| crystal | system | theory | remark | result |
|---|---|---|---|---|
| amorphous SiBCN containing 8 atomic percent hydrogen (modeled as Si28B24N54C8H10) | reaction B-N + H2O → B-OH + H-N of one molecule with one B-N bond, at one 1.49 Å bond picked as typical, with the attacked B bonded to 2 N and 1 C, and the leaving N to 1 B and 2 Si at angles of 104° and 129° to the bond, with the molecule beside it, before it reacts | r2SCAN+rVV10 | the glass is a bond-switching model | q_Bader(attacked B) 2.17 e; atoms-in-molecules (AIM) net charge of the leaving nitrogen -2.29 e; Bader charge q of the O from the incoming molecule -1.26 e; AIM charge on the hydrogen atom being transferred 0.60 e |
| BPSG oxide with atomic ratios B/Si = 3/14 and P/Si = 2/14 (simulation cell Si28B6P4O75) | reaction B-O + H2O → B-OH + H-O of one molecule with one B-O bond, at one 1.36 Å bond picked for a low transition state, with the attacked B bonded to 3 O, and the leaving O to 1 B and 1 Si at an angle of 160° to the bond, in the product | r2SCAN+rVV10 | the glass is a bond-switching model | q_Bader(attacked B) 2.42 e; atoms-in-molecules (AIM) net charge of the leaving oxygen -1.47 e; Bader charge q of the O from the incoming molecule -1.49 e; AIM charge on the hydrogen atom being transferred 0.66 e |
| borosilicate glass with an atomic ratio B:Si = 4:15 (modeled as Si30B8O72) | reaction B-O + NH3 → B-NH2 + H-O of one molecule with one B-O bond, in the product state for a representative 1.36 Å B–O bond, attacked B coordinated by 3 O, leaving O by 1 B and 1 Si at 145° to the bond | r2SCAN+rVV10 | the glass is a bond-switching model | q_Bader(attacked B) 2.37 e; atoms-in-molecules (AIM) net charge of the leaving oxygen -1.50 e; Bader charge q of the N from the incoming molecule -1.61 e; AIM charge on the hydrogen atom being transferred 0.66 e |